Simulation summary

[HSE06] Fr2BiF6, film, in (10-11) orientation,, around 8 Å in thickness, indices relative to the ordered structure's axes, outermost F exchanged for Br: electronic DOS in a window of about ±0.2 eV centered on the Fermi energy = 0.134 states/eV per atom
[LDA] tetragonal manganese aluminum (MnAl) (space group P4/mmm, No. 123): electronic DOS in a window of about ±0.4 eV centered on the Fermi energy = 0.643 states/eV per atom, spin polarization near the Fermi level = -37.06 %, maximum site-projected spin moment = 2.248 μB; vs experiment: MnAl (τ, P4/mmm): ordered moment = 1.94 μB (for Mn)
[r²SCAN] monoclinic Pb4SnS4Se (space group Cm, No. 8), neutral S monovacancy (site 1 of 4), relative to the pure elements, supercell of 30 atoms: E_f = 2.45 eV
[HSE06] trigonal ordered Zr0.75Ti0.25As (space group P3m1, No. 156), (11-20) slab, d_slab = 5.6 Å: calculated electronic band gap = 0.00 eV
[DSH] triclinic CsH2N (space group P1, No. 1), neutral Cs monovacancy, 52 atoms/cell: calculated maximum gap around the Fermi energy = 2.479 eV, calculated ε(lowest unoccupied) − ε(highest occupied) = 2.044 eV, total spin magnetic moment of the cell = 1 μB
[r²SCAN] cubic silver tetracyanoborate (AgBC4N4) (space group P-43m, No. 215), Cl incorporated on the C sublattice, 1 out of 12: total spin magnetic moment of the cell = 1 μB, maximum site-projected spin moment = 0.619 μB
[r²SCAN] Ni2AgSi (space group P4/mmm), (110) surface, 9.7 Å film: electronic DOS in a window of about ±0.2 eV centered on the Fermi energy = 0.377 states/eV per atom
[r²SCAN+D3(BJ)] monoclinic ordered TiTe2.5Se0.5 (space group Pm, No. 6): V/N = 26.0 Å3/atom
[rSCAN] trigonal RbCrSe2 (space group P-3m1, No. 164), (11-20) slab, d_slab = 7.6 Å: magnetic moment per atom = 0.75 μB per atom
[r²SCAN] VH4O2ICl (space group Cm) (remark: not the ground state): V/N = 15.3 Å3/atom
[rVV10] monoclinic NbWS3Te (space group Pm, No. 6): electronic DOS in a window of about ±0.4 eV centered on the Fermi energy = 0.512 states/eV per atom
[rMS-RPBEl] tetragonal RuRh4Pt4 (space group I4/mmm, No. 139), (100) slab, d_slab = 16.3 Å (remark: doubtful: it includes the strain energy of another functional's geometry): surface formation energy = 2.37 J m⁻²